DFT results

β-ZrF4(100) with one added ZrF4 unit, added Zr atom (originally bonded to 6 F) carrying 3 acac (the surface has 3 F fewer), lateral cell area of 1.54 nm² / r2SCAN+rVV10 (remark: a state may be metastable; crowded by its periodic images) / q_Bader(Zr) 2.81 e / total Bader charge of the ligands -1.78 e / distance the Zr atom is displaced outwards 0.43 Å / minimum bond length of the Zr atom to the surface 2.14 Å / number of remaining Zr–surface bonds 3
ZrO2(-111) (monoclinic, fluorinated surface, 18.0 F/nm²), top Zr atom (originally bonded to already come out onto the surface, 6.4 Å from its site, and has 6 F) carrying 4 CH3 (the surface has 4 F fewer), rebuilt surface geometry, in-plane cell area 1.33 nm² / r2SCAN+rVV10 (remark: the surface has many rebuilt forms, and lower ones may exist; the surface is metastable, as it has a lower form) / q_Bader(Zr) 2.33 e / total Bader charge of the ligands -1.99 e / distance the Zr atom is displaced outwards -0.14 Å / minimum bond length of the Zr atom to the surface 2.25 Å / number of remaining Zr–surface bonds 2
β-ZrF4 (-111) facet, top Zr atom (originally bonded to 6 F) carrying 2 C2H5 (the surface has 2 F fewer), lateral cell area of 1.80 nm² / r2SCAN+rVV10 / q_Bader(Zr) 2.45 e / total Bader charge of the ligands -0.80 e / distance the Zr atom is displaced outwards 0.10 Å / minimum bond length of the Zr atom to the surface 2.14 Å / number of remaining Zr–surface bonds 4